Calculations on a (001) film of Ra2AuO3 (about 13 Å thick (on the ordered crystal's own axes), with Ca for the outermost Ra) with GGA-PBEsol yield a ⟨d<sub>NN</sub>⟩ of 2.227 Å, a thickness d from the bottommost to the topmost atom of 10.65 Å and a distance from a substituted site to the nearest host atom in the film of 2.401 Å. Calculations on a (110)-oriented tetragonal Ta<sub>3</sub>WMn<sub>2</sub> surface (P4/mmm) (8.7 Å thick film) with r²SCAN yield a ⟨d<sub>NN</sub>⟩ of 2.580 Å, a slab thickness between the outermost nuclei of 6.732 Å and a minimum nearest-neighbour distance of 2.469 Å. With GGA-PBEsol, we obtain for a (110) film of Mn4FePtNi4 (about 9 Å thick (on the ordered crystal's own axes), with Pd for the outermost Mn) a ⟨d<sub>NN</sub>⟩ of 2.443 Å, a thickness d from the bottommost to the topmost atom of 8.202 Å and a distance from a substituted site to the nearest host atom in the film of 2.543 Å. With r²SCAN, we obtain for the (110) surface of RuPt4Pd (P4/mmm) (5.8 Å film) a ⟨d<sub>NN</sub>⟩ of 2.685 Å, a slab thickness between the outermost nuclei of 4.033 Å and a minimum nearest-neighbour distance of 2.609 Å. Calculations on a (100)-oriented monoclinic Ag<sub>7</sub>Cu<sub>2</sub> surface (C2/m) (13.0 Å thick film) with r²SCAN yield a ⟨d<sub>NN</sub>⟩ of 2.687 Å, a slab thickness between the outermost nuclei of 11.72 Å and a minimum nearest-neighbour distance of 2.497 Å. With rVV10, we obtain for a sheet of orthorhombic VSe<sub>2</sub> (Cmce) (1L) a ⟨d<sub>NN</sub>⟩ of 2.527 Å, a thickness d from the bottommost to the topmost atom of 3.222 Å and a cell parameter a of 3.372 Å. Calculations on the (101) surface of Nb4Ir5Zn (P4/mmm) (8.5 Å film) with r²SCAN yield a ⟨d<sub>NN</sub>⟩ of 2.641 Å, a slab thickness between the outermost nuclei of 7.637 Å and a minimum nearest-neighbour distance of 2.575 Å. Calculations on a (101)-oriented ThCr2Si2-type LaCo<sub>2</sub>P<sub>2</sub> surface (I4/mmm) (10.6 Å thick film) with GGA-PBEsol yield a ⟨d<sub>NN</sub>⟩ of 2.321 Å, a slab thickness between the outermost nuclei of 9.492 Å and a minimum nearest-neighbour distance of 2.114 Å.